Within r2SCAN+rVV10, ordered Sn0.75Ge0.25Te [Pm, #6] is found to have a crystal density of 6.233 g cm⁻³, a mean nearest-neighbor separation of 2.882 Å, an a-axis length of 4.772 Å, a b of 4.338 Å, a unit-cell parameter c of 12.09 Å and a β (conventional cell) of 90.33 °.
LaIn2BiTe4 [P2/m, #10] (+3.6% biaxial strain in the (001) plane) was studied in DFT (PBEsol), where its mean atomic volume equals 34.8 Å³ per atom.
Within DFT (PBEsol), beta-CuAlO2 is found to have a CBM effective mass of 0.64 m0.
Ga2LuAlS6 [R3, #146] was studied in DFT (PBEsol), where its hole conductivity effective mass (directional harmonic mean) equals 0.891 m0, its modulus of rigidity (Hill average) equals 29.24 GPa, its polycrystalline Young's modulus (Hill) equals 78.82 GPa, its elastic stiffness constant C11 equals 139.1 GPa and its elastic stiffness constant C12 equals 78.28 GPa.